First-principles data

[GGA-PBEsol] SnPd2AgAu2 (P-4m2, no. 115): resistivity times mean free path, ρλ (along c) = 15.83 10⁻¹⁶ Ω m²